Simulation summary

## FeCoPt$_4$Ni$_3$ (Cm, no. 8)
r2SCAN results
remark: doubtful: it includes the strain energy of another functional's geometry
energy of mixing from Fe2Pt4Ni3 and Co2Pt4Ni3 in the C2/m structure: 0.383 meV/atom